DFT results

- Mg1 Nb3 Ru4 (I4/mmm, #139), 99Ru Mössbauer resonance: r²SCAN Ru isomer shift δ (vs. Ru metal) -0.06 mm/s, Ru quadrupole coupling constant 0.05 mm/s, Ru-site V_zz 0.63 ×10²¹ V/m², Ru quadrupolar asymmetry parameter η_Q 0.42